First-principles data

formula; space group; case; method; remark; isotropic HFCC for lanthanum-139 [MHz]; lanthanum-139 axial hyperfine parameter b (with A∥ = a + 2b) [MHz]
hexagonal La2O3; P-3m1; N_O–H_i center, charge -1, spin 1/2, on the O site with 6 La at a mean 2.73 Å, about C3v symmetry, nucleus: La with 6 O at 2.36 to 2.78 Å, 1 H at 2.38 Å and 1 N at 2.83 Å, 2.38 Å from the atom with the most spin, mean of 3 alike; DD-PBE0 on HSE06 geometries; "hardly checked against measurements for such a metal; this charge is never the stable one; the orbital term is left out, and may be large; the isotropic part lacks core polarization"; -17.6; 5.13